Calculated properties

formula & space group & system & functional & remark & result \\
\hline
rearranged form of amorphous SiO2 with F, after adsorbing 5.5 HF per nm² & - & removal of one surface atom as SiF4(g), 1.45 nm² cell & RPBE//r2SCAN+rVV10 & not checked against measurements; a rebuilt layer, which a real surface needn't reach; an upper bound; one patch of a glass that a learned potential made & E_rem, lowest value among the sites found, any ligands sourced from the surface 0.20 eV \\
indium gallium zinc oxide (InGaZnO₄) & P2/m & complex of a tungsten atom occupying an indium lattice site and a missing indium atom, q = +1, S = 1/2, roughly C1 symmetry, In position (6-fold O coordination, d_avg = 2.19 Å) plus In position (6-fold O coordination, d_avg = 2.19 Å), row-type Ga/Zn arrangement & PBEsol on HSE06 geometries & - & total spin population on the Ga atoms 0.00 electrons; total spin population on the In atoms -0.01 electrons; total spin population on the O atoms 0.95 electrons; total spin population on the W atoms 0.00 electrons; total spin population on the Zn atoms 0.06 electrons \\
gaseous SiF(SH) & - & name: fluoro(sulfanyl)silicon & ωB97M-V//ωB97X-D3(BJ) & - & proportion of Si 3p character in the extra electron's orbital in the optimised anion structure 87 %; proportion of F 2p character in the extra electron's orbital in the optimised anion structure 5 %; RMS radius of the excess-electron orbital in the relaxed anion 2.0 Å \\
monoclinic HfO2 & P21/c & La on Hf's site next to a vacancy of O, charge +2, spin 1/2, on the O site with 3 Hf at a mean 2.08 Å, about C1 symmetry, nucleus: Hf with 7 O at 2.03 to 2.59 Å, 2.59 Å from the atom with the most spin & DD-PBE0 on HSE06 geometries & the isotropic part lacks core polarization & A_iso(¹⁷⁷Hf) -4.17 MHz; dipolar ¹⁷⁷Hf hyperfine coupling constant T (A∥ = a_iso + 2T) 0.18 MHz \\
H-passivated Si(110), one H per top Si & - & reaction Si-H* + SiMe3(NMe2) → Si-SiMe3* + HNMe2 (ligand exchange on a hydrogen-ended surface), A = 1.25 nm² per surface cell & ωB97M-V//r2SCAN+rVV10 & not checked against measurements & forward reaction barrier from the adsorbed state 1.74 eV; ΔETS with reactants at infinite separation as reference 1.24 eV; Ea,rev (from adsorbed products) 1.23 eV; overall energy barrier including desorption (largest rise from any state to a later one) 1.74 eV \\
β-trisilicon tetranitride & - & interstitial carbon atom, M_tot = 0 μ_B at q = +2, M_tot = 1 μ_B at q = +1 & hybrid DFT (HSE06) & such energies were too low in their lab check & vertical luminescence energy for conduction-band electron capture, initial defect charge +2 3.30 eV; vertical optical transition energy for hole ionization at q = +2 2.47 eV \\
carborundum (SiC) & P6₃mc & He interstitial at the (6,2) double Shockley stacking fault on the (0001) plane, polytype 4H, Zhdanov numbers along the outward normal of the Si face, net charge 0 & r2SCAN (VASP) & not checked against measurements & energy of segregation to the preferred site within or next to the fault (negative when segregation is favored) 0.569 eV \\
Lu/Ta co-doped tetragonal Hf₀.₅Zr₀.₅O₂ (P42/nmc) with 12.5% Lu and 12.5% Ta on the cation sites & - & 0 GPa, Hf₁₂Zr₁₂Lu₄Ta₄O₆₄ quasirandom supercell, single configuration & hybrid DFT (HSE06) & not checked against measurements & calculated band gap (counting any defect levels) 5.44 eV \\